[rVV10] BeCuAgGeTe4 (I-4) (remark: doubtful: it includes the strain energy of another functional's geometry): mixing enthalpy with respect to I-42m BeCu2GeTe4 and I-42m BeAg2GeTe4 = 4.061 meV/atom